First-principles data

Cu₂Cd₃Ge₄S₁₂ in No. 82 was studied in HSE06 hybrid DFT, where its calculated band gap equals 2.46 eV.
Ni₄TiGe₃O₁₂ in No. 148 was studied in HSE06 hybrid DFT, where its calculated band gap equals 4.51 eV.